DFT results

DD-r2SCANH run on Ba₄Ga₆O₁₂S (I4̄3m, #217), on the lattice of Sr4Ga6O12S finished: optical absorption threshold at 10 per micron = 6.483 eV, reflectance at 589 nm = 6.497 %, refractive index at a wavelength of 589 nm = 1.684, Im(ñ) at 589 nm = 0.000, refractive index at a wavelength of 193 nm = 2.090, Im(ñ) at 193 nm = 0.121
ωB97X run on HBr₃ (P2₁/m, #11) finished: optical absorption threshold at 10 per micron = 7.037 eV, reflectance at 589 nm = 6.837 %, refractive index at a wavelength of 589 nm = 1.708, Im(ñ) at 589 nm = 0.000, refractive index at a wavelength of 193 nm = 1.983, Im(ñ) at 193 nm = 0.000